DFT results

Crystal & System & Theory & Remark & Result \\
\hline
the aqueous cleavage of the Sn-O bond of SnF3-OSn(OH)3 (a cluster model of SnO2) by water & 3 further explicit waters, in pure water, hydrolysis & ωB97M-V/SMD//B3LYP-D4 & this method missed its lab check; includes the metal's uptake of water; the metal may hold too few waters; forms with a further bridge, which can be much lower, were left out & E_elec(RC) rel. to isolated reactants -246.0 kJ mol⁻¹; ΔE_elec(TS, Sn–O cleavage) vs. separated reactants -183.0 kJ mol⁻¹; product complex (PC) electronic energy relative to infinitely separated reactants -212.7 kJ mol⁻¹ \\
aqueous-phase scission of the silicon–oxygen bond in Si(OH)₂F-OSiH₃ (a molecular model for SiO₂) by H₃PO₄ & with 6 extra explicit water molecules and 1 M etchant, via an associative route & ωB97M-V/SMD//B3LYP-D4 & this method missed its lab check & E_elec(RC) rel. to isolated reactants -51.2 kJ mol⁻¹; electronic energy of the Si–O bond-forming first transition state with respect to the separated reactants -33.4 kJ mol⁻¹; electronic energy of adduct IM1 with respect to the separated reactants -52.5 kJ mol⁻¹; Eel(TS2, H transfer) − Eel(separated reactants) -18.0 kJ mol⁻¹; electronic energy of the addition intermediate Int2 relative to the separated-reactant asymptote -20.3 kJ mol⁻¹; ΔE(TS3, Si–O cleavage) relative to isolated reactants -13.0 kJ mol⁻¹ \\